Task: estimate the r2SCAN+rVV10, from the optical spectrum result for cubic Li7MgCu4Ge4 (P-43m).
Answer: plasma energy of the free electrons 6.11 eV

Task: estimate the hybrid DFT (HSE06) result for hexagonal Cs3Rh2Cl9 (P63/mmc).
Answer: calculated least direct gap 3.11 eV

Task: estimate the DD-RSH-CAM with spin-orbit coupling result for rhombohedral PbZrMoO6 (R3m).
Answer: calculated excess of the least direct gap over the band gap by DD-RSH-CAM 0.39 eV

Q: What does DFT (r2SCAN) give for rhombohedral RhIr4 (R-3m)?
A: The density is 20.53 g/cm³, the energy above competing phases is 9 meV/atom, the cohesive energy is 6.77 eV/atom and the states at Fermi level is 1.01 per eV per atom.

Q: What does DFT (r2SCAN) give for LiAg3In4Te8 (P-4)?
A: The bulk modulus is 37 GPa.

Task: estimate the hybrid DFT (HSE06) result for rhombohedral CuGeAsS (R3m).
Answer: electronic permittivity 11.09, lowest optical vibration at Γ 67 cm⁻¹ and highest vibration at Γ, with the longitudinal shift 425 cm⁻¹

Task: estimate the DFT (r2SCAN) result for Fe3Co4Ga (R-3m).
Answer: volume 11.4 Å³ per atom

Q: What does r2SCAN+U give for tetragonal CmVO4 (I41/a)?
A: The free path beyond which half of the heat is carried at 600 K by the Boltzmann equation in r2SCAN+U is 21.0 nm and the share of the heat-carrying phonons' scattering that is by four-phonon collisions at 600 K by the Boltzmann equation in r2SCAN+U is 7.9 %.